Simulation summary

## LiAsO3 (space group R3c)
DD-r2SCANH with spin-orbit coupling results
calculated E_gap: 4.14 eV

## SrPd2In5(100) surface (space group Immm)
r²SCAN results
specific surface energy: 0.80 J/m^2

## ScB3O6 (space group Ibam)
HSE results
calculated E_gap: 5.86 eV

## DyAuGe (space group P63mc), (0001) surface
r²SCAN results
specific surface energy: 1.29 J/m^2

## Sr2Pd2Sn (space group Fdd2)
r2SCAN+rVV10 results
G: 24 GPa
Young's modulus E: 63 GPa

## Ga15Mo8BO48(111) surface (space group Fmm2)
r²SCAN results
specific surface energy: 0.53 J/m^2

## SrCaSmBiO6 (space group P-1)
r2SCAN+rVV10 results
ΔHf: -2.67 eV per atom

## Li2CaSiO4 (space group Pmn21)
HSE results
calculated E_gap: 6.90 eV

## 1T-TiS2 (space group P-3m1), spin-restricted
rev-vdW-DF2 results
ΔHf: -1.40 eV per atom
experiment: TiS2 (P-3m1): formation enthalpy = -407.1 kJ/mol (298 K)

## Y7V8MoO32(10-1) surface (space group C2)
r²SCAN results
specific surface energy: 1.19 J/m^2

## Ca3TeO6 (space group R-3)
r2SCAN+rVV10 results
mass per unit volume: 4.11 g/cm^3
ΔE vs. competing phases: 8 meV per atom
crystal binding energy relative to isolated atoms: 5.30 eV per atom

## TiTaN(110) surface (space group P2/m)
r²SCAN results
vacuum work function: 3.39 eV

## MgZn3Se4 (space group I-42m)
r²SCAN results
G: 26 GPa
Young's modulus E: 68 GPa

## SrCdAl3(100) surface (space group I4mm)
r²SCAN results
specific surface energy: 0.87 J/m^2

## Ta4GaSi (space group P4/nbm)
r²SCAN results
B0: 216 GPa

## Y2Zr3Si4(210) surface (space group P4_12_12)
r2SCAN+rVV10 results
specific surface energy: 2.03 J/m^2